Computed values

## clean (100) surface of TiN, MoCl5 adsorbed on a full inhibitor layer of phenol (bound by phenol → C6H5O* + ½ H2; 5.6 per nm²), less one molecule per cell,, 1.78 nm² surface unit cell
transition-state theory on r²SCAN+rVV10 results
remark: not checked against measurements; each molecule is taken to wait as the bound ion; its electronic state is in doubt; the adsorbed precursor has a lower state, perhaps behind a barrier; the adsorbed precursor is ionized, so this holds only at about one per cell; with estimated vibrations
activation energy for molecular desorption from the Arrhenius equation at 400 °C: 1.66 eV
log10 of the pre-exponential factor for molecular desorption in s⁻¹ at 400 °C: 16.8
log10 k_des (k_des in s⁻¹) for desorption of the intact molecule at 250 °C: 0.8
log10 k_des (k_des in s⁻¹) for desorption of the intact molecule at 400 °C: 4.4
log10 k_des (k_des in s⁻¹) for desorption of the intact molecule at 550 °C: 6.7

## amorphous HfO2 (6.7 OH per nm²) after chemisorption of Ru(C6H6)(chd) as O-Ru(C6H6)(chd·H)* at O-H* sites, with no ligand released, H2 adsorbed, 1.19 nm² surface unit cell
transition-state theory on HSE06-D3(BJ)//r²SCAN+rVV10 results
remark: not checked against measurements; one patch of a glass that a learned potential made
activation energy for molecular desorption from the Arrhenius equation at 250 °C: 0.06 eV
log10 k_des (k_des in s⁻¹) for desorption of the intact molecule at 150 °C: 12.0
log10 k_des (k_des in s⁻¹) for desorption of the intact molecule at 250 °C: 12.2
log10 k_des (k_des in s⁻¹) for desorption of the intact molecule at 350 °C: 12.3
log10 k_des (k_des in s⁻¹) for desorption of the intact molecule at 450 °C: 12.3

## clean W(110) surface, (cyclopentadienyl)tris(dimethylamido)zirconium adsorbed on a full inhibitor layer of aniline (bound by aniline → C6H6N* + ½ H2; 2.7 per nm²), less one molecule per cell,, 1.48 nm² surface unit cell
transition-state theory on optB88-vdW//r²SCAN+rVV10 results
remark: not checked against measurements; with estimated vibrations
activation energy for molecular desorption from the Arrhenius equation at 250 °C: 1.51 eV
log10 k_des (k_des in s⁻¹) for desorption of the intact molecule at 150 °C: 6.1
log10 k_des (k_des in s⁻¹) for desorption of the intact molecule at 250 °C: 9.6
log10 k_des (k_des in s⁻¹) for desorption of the intact molecule at 350 °C: 11.9

## bare Ru(0001), H2 adsorbed on a full inhibitor layer of pivalic acid (bound by tBuCOOH → C5H9O2* + ½ H2; 3.8 per nm²), 1.57 nm² cell
transition-state theory on rev-vdW-DF2//r²SCAN+rVV10 results
remark: r2SCAN+rVV10 missed its lab check on layers' densities and losses; a bond of the adsorbed molecule is much longer than in the gas
activation energy for molecular desorption from the Arrhenius equation at 250 °C: 0.41 eV
log10 k_des (k_des in s⁻¹) for desorption of the intact molecule at 150 °C: 10.1
log10 k_des (k_des in s⁻¹) for desorption of the intact molecule at 250 °C: 11.0
log10 k_des (k_des in s⁻¹) for desorption of the intact molecule at 350 °C: 11.6
log10 k_des (k_des in s⁻¹) for desorption of the intact molecule at 450 °C: 12.1

## amorphous SiO2 with 4.1 OH per nm², bis(cyclopentadienyl)nickel adsorbed on a full inhibitor layer of (dimethylamino)trimethylsilane (bound by SiMe3(NMe2) + H* → SiC3H9* + C2H7N; 2.8 per nm²), less one molecule per cell,, 1.45 nm² cell
transition-state theory on ωB97M-V//r²SCAN+rVV10 results
remark: not checked against measurements; one patch of a glass that a learned potential made; the slab has a lower form; with estimated vibrations
activation energy for molecular desorption from the Arrhenius equation at 250 °C: 0.66 eV
log10 k_des (k_des in s⁻¹) for desorption of the intact molecule at 150 °C: 8.4
log10 k_des (k_des in s⁻¹) for desorption of the intact molecule at 250 °C: 9.9
log10 k_des (k_des in s⁻¹) for desorption of the intact molecule at 350 °C: 10.9